Calculated properties

When Li$_4$MnSn$_2$Se$_7$ (lithium manganese tin selenide) [Cc] is calculated with r2SCAN+rVV10, the net magnetic moment μ is 0.00 μ_B/atom.
We ran r2SCAN on Sr$_2$Ca$_3$Si$_4$ (strontium calcium silicide) [P2$_1$/c] and found that its net magnetic moment μ is 0.08 μ_B/atom.
We ran r2SCAN on HfRh2Pt8 [C2/m] and found that its net magnetic moment μ is 0.20 μ_B/atom.
When VPt7 [I4/mmm] is calculated with r2SCAN, the net magnetic moment μ is 0.15 μ_B/atom.
When Hf$_2$Mn$_3$Ge (hafnium manganese germanide) [R-3m] is calculated with r2SCAN, the net magnetic moment μ is 0.27 μ_B/atom.
When Hf$_3$Fe$_4$P$_4$ (hafnium iron phosphide) [Immm] is calculated with r2SCAN, the net magnetic moment μ is 0.72 μ_B/atom.
When the Ba-Mg-In compound Ba$_3$Mg$_2$In$_2$ [Pbcm] is calculated with r2SCAN, the net magnetic moment μ is 0.00 μ_B/atom.
We ran r2SCAN+U on Ruddlesden–Popper SrLa$_2$Fe$_2$O$_7$ [I4/mmm] and found that its net magnetic moment μ is 0.00 μ_B/atom.
When VNi4Ga [C2/m] is calculated with r2SCAN, the net magnetic moment μ is 0.00 μ_B/atom.
When HgNpO$_2$(TeO$_3$)$_2$ [C2/m] is calculated with r2SCAN+rVV10, the net magnetic moment μ is 0.00 μ_B/atom.
We ran r2SCAN+U on manganese uranate (MnUO$_4$) [Imma] and found that its net magnetic moment μ is 0.83 μ_B/atom.
We ran r2SCAN on Ti10Ge7 [P-31m] and found that its net magnetic moment μ is 0.00 μ_B/atom.
When monoclinic PaCaRb₂Se₄ [P2/m, No. 10] is calculated with r2SCAN+rVV10, the net magnetic moment μ is 0.00 μ_B/atom.
When the Ba-Sc-Mg compound BaScMg$_2$ [P4/mmm] is calculated with r2SCAN, the net magnetic moment μ is 0.08 μ_B/atom.
When Rb$_2$PuI$_2$Br$_4$ [C2/m] is calculated with r2SCAN+rVV10, the net magnetic moment μ is 0.00 μ_B/atom.
We ran r2SCAN on Na$_2$CeMnSe$_4$ (sodium cerium manganese selenide) [P2/m] and found that its net magnetic moment μ is 0.00 μ_B/atom.
We ran r2SCAN on the Fe-Ir-Al compound Fe$_2$IrAl$_3$ [P4/mmm] and found that its net magnetic moment μ is 0.00 μ_B/atom.
We ran r2SCAN on the Fe-Ni-Rh compound Fe$_4$Ni$_7$Rh [P-1] and found that its net magnetic moment μ is 1.47 μ_B/atom.
When MgMnGa$_4$Se$_8$ (magnesium manganese gallium selenide) [C2] is calculated with r2SCAN+rVV10, the net magnetic moment μ is 0.00 μ_B/atom.
When V$_4$Cr$_2$Al$_3$C$_3$ (vanadium chromium aluminum carbide) [C2/c] is calculated with r2SCAN, the net magnetic moment μ is 0.00 μ_B/atom.
When the Y-V-Pt compound Y$_3$VPt$_{12}$ [P4/mmm] is calculated with r2SCAN, the net magnetic moment μ is 0.05 μ_B/atom.
We ran r2SCAN on VRhIr2 [Cmcm] and found that its net magnetic moment μ is 0.00 μ_B/atom.
When CeRuSi$_3$ (cerium ruthenium silicide) [I4mm] is calculated with r2SCAN, the net magnetic moment μ is 0.00 μ_B/atom.
When the V-Co-Pt compound VCoPt$_6$ [P4/mmm] is calculated with r2SCAN, the net magnetic moment μ is 0.00 μ_B/atom.
When EuPt4In [F-43m] is calculated with r2SCAN, the net magnetic moment μ is 1.11 μ_B/atom.
When BaCu$_2$(PO$_4$)$_2$·H$_2$O [P2$_1$2$_1$2$_1$] is calculated with r2SCAN, the net magnetic moment μ is 0.00 μ_B/atom.
We ran r2SCAN+rVV10 on vanadium ditelluride (VTe$_2$) [P-6m2] and found that its net magnetic moment μ is 0.00 μ_B/atom.
We ran r2SCAN on Cr$_3$RhAs$_4$ (chromium rhodium arsenide) [P2/m] and found that its net magnetic moment μ is 0.44 μ_B/atom.
When the La-Co-In compound La$_3$Co$_2$In$_3$ [C2/m] is calculated with r2SCAN, the net magnetic moment μ is 0.00 μ_B/atom.
When C14H14CoN8O2 [P21/c] is calculated with r2SCAN+rVV10, the net magnetic moment μ is 0.00 μ_B/atom.
When Zr$_3$C$_2$ (zirconium carbide) [R-3m] is calculated with r2SCAN, the net magnetic moment μ is 0.00 μ_B/atom.
When the Ti-Pt-Al compound TiPtAl [P6$_3$/mmc] is calculated with r2SCAN, the net magnetic moment μ is 0.00 μ_B/atom.